metal–ferroelectric–metal stack (Pca2_1 Hf0.5Zr0.5O2 (001) film, TaN (001) electrodes, short-circuited), 8 cation planes thick, ordered alloy, rock-salt TaN strained to fit the film, abrupt single-domain model, polarization counted from cubic fluorite, at the interface that the polarization points away from by r2SCAN+rVV10 (remark: not checked against measurements; the electrode is strained by up to 6.9%; the film reconstructed here) → areal density of Zr(film)–Ta(electrode) contacts 11.4 per nm², closest Zr(film)···Ta(electrode) contact 3.32 angstrom, mean interfacial bond length between film Zr and electrode Ta 3.51 angstrom